According to r²SCAN, a Ga atom (bonded to 4 O; 3.25 Å from the defect) at an O vacancy (charge +2; the missing O was bonded to 2 In and 2 Ga; nearest metals Ga at 2.3 Å, In at 2.4 Å, Ga at 2.4 Å, In at 2.4 Å and Ga at 3.3 Å) in non-crystalline In-Ga oxide of metal composition In:Ga = 1:2 (remark: such values missed their lab check; a learned potential made the glass; the sign means little, as η is near 1) has a ⁷¹Ga quadrupole coupling constant (C_Q) of 23.9 MHz and an asymmetry parameter of the nuclear quadrupole interaction of 0.92.
At the HSE06 level, a pair made of a Ge dopant on a Zr site and a Ge dopant on a Zr site (Ge_Zr–Ge_Zr) in baddeleyite (zirconium(IV) oxide) (charge -1, spin 1/2, about C1 symmetry, nucleus: O with 1 Ge at 1.87 Å and 2 Zr at 2.09 to 2.11 Å, 1.87 Å from the atom with the most spin) (remark: this charge is never the stable one) shows a smallest-magnitude principal value of the ¹⁷O hyperfine tensor of -10.3 MHz, an oxygen-17 hyperfine interaction tensor eigenvalue with the middle absolute value of -10.6 MHz, a ¹⁷O principal hyperfine coupling constant (largest in magnitude) of -40.2 MHz and a core correction A1c to the ¹⁷O Fermi-contact hyperfine coupling of 7.76 MHz.